Simulation summary

compound & case & theory & remark & result \\
\hline
amorphous Al$_2$SiO$_5$ network & reaction Si-O + HCl → Si-Cl + H-O of one molecule with one Si-O bond, bond with min. E$_{TS}$ among those tested & rev-vdW-DF2 on r²SCAN+rVV10 geometries & barely checked against measurements; a learned potential made the glass; probably about 0.2 eV too low, to judge by coupled cluster on molecules; the search is unsure in glasses with a metal; the molecule may have easier ways to react; the attacked bond doesn't fully break & reaction barrier measured from the molecule's most stable state beside the bond 0.60 eV \\
SiO$_2$(101) (α-cristobalite) with a surface hydroxyl density of 4.9 nm⁻² in the form of single silanols & etch step H(g) → H (on its neighbour O), with none of the surface's bonds parted, though O-Si is stretched to 2.3 Å (the first reaction of H• near the Si-O back bond of (*O)2(*S)SiF; S in place of one of the site's O neighbours), simulation cell with a 1.63 nm² cross-section parallel to the surface & HSE06-D3(BJ)//r²SCAN+rVV10 & this method missed its lab check on barriers; another bond may react more easily; semilocal DFT tends to lower or remove radicals' barriers & intrinsic barrier from the adsorbed state 1.63 eV; apparent activation barrier relative to the separated reactants 1.60 eV; reverse barrier 0.78 eV; max_(i<j) (E$_j$ − E$_i$) along the reaction path 1.63 eV \\
bare TiN(100) surface & reaction CoCp2 → Co(C5H5)* + C5H5* (dissociative adsorption), cell cross-section 1.16 nm² parallel to the surface & r²SCAN+rVV10 & this method missed its lab check on barriers; its electronic state is in doubt & forward reaction barrier from the adsorbed state 0.59 eV; relative energy of the transition state (zero = separated reactants) -0.38 eV; reverse barrier 1.58 eV; ΔE‡_overall, largest rise from any state to a subsequent one 0.59 eV \\
NH$_2$/NH-terminated β-Si$_3$N$_4$(0001) (6.0 NH$_2$/nm², 6.0 NH/nm²) & etch step (*N)2(*NH)SiBr + HF(g) + H2O(g) → (*N)2SiBrF···*NH2 + H2O(g) (HF adding across the Si-N back bond (to *NH), with H2O as the proton's relay), computational cell spanning 1.50 nm² in the surface plane & HSE06-D3(BJ)//r²SCAN+rVV10 with a CCSD(T) cluster correction & r2SCAN+rVV10 missed its lab check on barriers; a proton is already shared or passed in the adsorbed state & ΔE‡ relative to the adsorbed reactants 1.90 eV \\
ZnO(10$\bar{1}$0) (wurtzite, P6_3mc, clean surface) & etch step SF4(g) → F (on 2 Zn) + SF3 (on 1 O) (SF4 breaking its S-F bond), computational cell spanning 1.34 nm² in the surface plane & HSE06-D3(BJ)//r²SCAN+rVV10 & not checked against measurements; a barrierless path may exist; the path starts from an adduct; the saddle covers only a later part of the step & ΔE‡ relative to the adsorbed reactants 0.03 eV; transition state energy E$_{TS}$ referenced to the free reactants -1.24 eV \\
($\bar{1}$11) surface of monoclinic HfO$_2$, hydroxylated with 2.3 terminal and 2.3 bridging OH per nm² & reaction O-H* + GeF4 → O-GeF3* + HF (first ligand exchange), calculated in a cell of 1.31 square nanometers & rev-vdW-DF2//r²SCAN+rVV10 & r2SCAN+rVV10 missed its lab check on barriers; other bonds change too & barrier height ΔE‡ referenced to the adsorbed reactant state 1.00 eV; maximum rise in energy from any state to a later one on the full reaction and desorption profile 1.07 eV \\
Si0.5Ge0.5(100)-(2×1), with one Cl on each dimer atom & etch step (*Si)SiCl3 + Cl(g) → *Si• + SiCl4(g) (Cl• breaking the last Si-Si back bond; once the site has reacted with 2 Cl2), at a site where one Si atom starts bonded to Cl at 2.05, Cl at 2.06, Cl at 2.06, Si at 2.46 Å, 1.22 nm² cell & HSE06-D3(BJ)//r²SCAN+rVV10 & this method missed its lab check on barriers; includes the strain of a crowded layer; one random arrangement of the alloy; semilocal DFT tends to lower or remove radicals' barriers & intrinsic barrier from the adsorbed state 0.55 eV; activation energy of the reverse reaction, measured from the adsorbed products 4.37 eV \\
hydroxylated alpha-Al$_2$O$_3$ (0001) surface with 15.3 bridging OH groups per square nanometre & reaction O-WCl4* + H2O → O-WCl3(OH)* + HCl (co-reactant's ligand exchange; following O-H* + WCl5 → O-WCl4* + HCl; the grafted W is bonded to one O of the surface), cell cross-section 1.37 nm² parallel to the surface & RPBE//r²SCAN+rVV10 & r2SCAN+rVV10 missed its lab check on barriers & forward reaction barrier from the adsorbed state 0.68 eV; relative energy of the transition state (zero = separated reactants) 0.43 eV; reverse reaction barrier relative to the adsorbed product state 0.40 eV; maximum uphill energy along the full pathway through desorption, from any state to any later one 0.68 eV \\